Simulation summary

formula & space group & case & method & remark & result \\
\hline
diamond cubic Si & Fd-3m & interstitial Cu, in its lowest form at each charge & HSE06 & - & change in formation energy at a hydrostatic volume change of -1.5% (charge 0) 45 meV; change in formation energy at a hydrostatic volume change of +1.5% (charge 0) -44 meV; change in formation energy at -2% biaxial strain in the (001) plane (charge 0) 32 meV; change in formation energy at -1% strain under uniaxial stress along [110] (charge 0) 10 meV; change in formation energy at +1% strain under uniaxial stress along [110] (charge 0) -29 meV \\
MnP-type nickel monosilicide & - & germanium dopant on a silicon site & PBEsol & not checked against measurements & change in formation energy at a hydrostatic volume change of -1.5% 46 meV; change in formation energy at a hydrostatic volume change of +1.5% -45 meV; change in formation energy at -2% biaxial strain in the (001) plane 62 meV; change in formation energy at +2% biaxial strain in the (001) plane -60 meV; change in formation energy at -1% strain under uniaxial stress along [100] 12 meV; change in formation energy at +1% strain under uniaxial stress along [100] -12 meV \\
4H-carborundum & - & complex of a fluorine dopant on a carbon site and a phosphorus dopant on a carbon site, in its lowest form at each charge & HSE06 & not checked against measurements & change in formation energy at a hydrostatic volume change of -1.5% (charge +1, Fermi level at the valence band top) 362 meV; change in formation energy at a hydrostatic volume change of +1.5% (charge +1, Fermi level at the valence band top) -359 meV; change in formation energy at -2% biaxial strain in the (001) plane (charge +1, Fermi level at the valence band top) 458 meV; change in formation energy at +2% biaxial strain in the (001) plane (charge +1, Fermi level at the valence band top) -392 meV; change in formation energy at -1% strain under uniaxial stress along [100] in the most favourable orientation (charge +1, Fermi level at the valence band top) 29 meV; change in formation energy at +1% strain under uniaxial stress along [100] in the most favourable orientation (charge +1, Fermi level at the valence band top) -136 meV \\
diamond (carbon) & - & complex of aluminum on a lattice site and arsenic on a lattice site, in its lowest form at each charge & HSE06 & - & change in formation energy at a hydrostatic volume change of -1.5% (charge +2, Fermi level at the valence band top) 765 meV; change in formation energy at a hydrostatic volume change of +1.5% (charge +2, Fermi level at the valence band top) -749 meV; change in formation energy at -2% biaxial strain in the (001) plane in the most favourable orientation (charge +2, Fermi level at the valence band top) 2066 meV; change in formation energy at +2% biaxial strain in the (001) plane in the most favourable orientation (charge +2, Fermi level at the valence band top) -1272 meV; change in formation energy at -1% strain under uniaxial stress along [110] in the most favourable orientation (charge +2, Fermi level at the valence band top) 380 meV; change in formation energy at +1% strain under uniaxial stress along [110] in the most favourable orientation (charge +2, Fermi level at the valence band top) -463 meV \\
bixbyite diindium trioxide & - & iridium dopant on an indium site, in its lowest form at each charge & HSE06 & the supercell may bias an open shell's anisotropy; not checked against measurements & change in formation energy at a hydrostatic volume change of -1.5% (charge +1, Fermi level at the valence band top) -90 meV; change in formation energy at a hydrostatic volume change of +1.5% (charge +1, Fermi level at the valence band top) 88 meV; change in formation energy at -2% biaxial strain in the (001) plane in the most favourable orientation (charge +1, Fermi level at the valence band top) -124 meV; change in formation energy at +2% biaxial strain in the (001) plane in the most favourable orientation (charge +1, Fermi level at the valence band top) 130 meV; change in formation energy at -1% strain under uniaxial stress along [110] in the most favourable orientation (charge +1, Fermi level at the valence band top) -26 meV; change in formation energy at +1% strain under uniaxial stress along [110] in the most favourable orientation (charge +1, Fermi level at the valence band top) 18 meV \\
diamond-cubic germanium & Fd$\bar{3}$m, #227 & complex of boron on a lattice site and fluorine in an interstitial position, in its lowest form at each charge & HSE06 & the pair may not be bound & change in formation energy at a hydrostatic volume change of -1.5% (charge -2, Fermi level at the valence band top) -99 meV; change in formation energy at -2% biaxial strain in the (001) plane in the most favourable orientation (charge -2, Fermi level at the valence band top) -381 meV; change in formation energy at -1% strain under uniaxial stress along [110] in the most favourable orientation (charge -2, Fermi level at the valence band top) -180 meV \\
hcp Co & P63/mmc & Pd on Co's site & RPBE & this method missed its lab check & change in formation energy at a hydrostatic volume change of -1.5% 102 meV; change in formation energy at a hydrostatic volume change of +1.5% -97 meV; change in formation energy at -2% biaxial strain in the (001) plane 223 meV; change in formation energy at +2% biaxial strain in the (001) plane -198 meV; change in formation energy at -1% strain under uniaxial stress along [100] 31 meV; change in formation energy at +1% strain under uniaxial stress along [100] -28 meV \\
CsCl-type nickel monoaluminide & - & silver dopant on an aluminum site & PBEsol & not checked against measurements & change in formation energy at a hydrostatic volume change of -1.5% 64 meV; change in formation energy at a hydrostatic volume change of +1.5% -60 meV; change in formation energy at -2% biaxial strain in the (001) plane 29 meV; change in formation energy at +2% biaxial strain in the (001) plane -85 meV; change in formation energy at -1% strain under uniaxial stress along [100] 6 meV; change in formation energy at +1% strain under uniaxial stress along [100] -11 meV \\
monoclinic HfO2 & P21/c & F on O's site next to interstitial H, in its lowest form at each charge & HSE06 & the pair may not be bound; not checked against measurements & change in formation energy at a hydrostatic volume change of -1.5% (charge +2, Fermi level at the valence band top) 5 meV; change in formation energy at a hydrostatic volume change of +1.5% (charge +2, Fermi level at the valence band top) -46 meV; change in formation energy at -2% biaxial strain in the (001) plane (charge +2, Fermi level at the valence band top) -10 meV; change in formation energy at +2% biaxial strain in the (001) plane (charge +2, Fermi level at the valence band top) -93 meV; change in formation energy at -1% strain under uniaxial stress along [100] (charge +2, Fermi level at the valence band top) -49 meV; change in formation energy at +1% strain under uniaxial stress along [100] (charge +2, Fermi level at the valence band top) 38 meV \\
anatase TiO2 & I41/amd & vacancy of Ti, in its lowest form at each charge & HSE06 & not checked against measurements & change in formation energy at a hydrostatic volume change of -1.5% (charge -4, Fermi level at the valence band top) 70 meV; change in formation energy at -2% biaxial strain in the (001) plane (charge -4, Fermi level at the valence band top) 741 meV; change in formation energy at -1% strain under uniaxial stress along [100] in the most favourable orientation (charge -4, Fermi level at the valence band top) 167 meV \\
monoclinic ZrO2 & P21/c & Si on Zr's site next to a vacancy of O, in its lowest form at each charge & HSE06 & not checked against measurements & change in formation energy at a hydrostatic volume change of -1.5% (charge 0) 46 meV; change in formation energy at a hydrostatic volume change of +1.5% (charge 0) -49 meV; change in formation energy at -2% biaxial strain in the (001) plane (charge 0) -185 meV; change in formation energy at +2% biaxial strain in the (001) plane (charge 0) -56 meV; change in formation energy at -1% strain under uniaxial stress along [100] (charge 0) -12 meV; change in formation energy at +1% strain under uniaxial stress along [100] (charge 0) 10 meV \\
hafnium zirconate & Pc, #7 & oxygen–zirconium divacancy, an ordered alloy, in its lowest form at each charge & HSE06 & not checked against measurements & change in formation energy at a hydrostatic volume change of -1.5% (charge -2, Fermi level at the valence band top) 112 meV; change in formation energy at a hydrostatic volume change of +1.5% (charge -2, Fermi level at the valence band top) -122 meV; change in formation energy at -2% biaxial strain in the (001) plane (charge -2, Fermi level at the valence band top) -119 meV; change in formation energy at +2% biaxial strain in the (001) plane (charge -2, Fermi level at the valence band top) -78 meV; change in formation energy at -1% strain under uniaxial stress along [100] (charge -2, Fermi level at the valence band top) -35 meV; change in formation energy at +1% strain under uniaxial stress along [100] (charge -2, Fermi level at the valence band top) 19 meV \\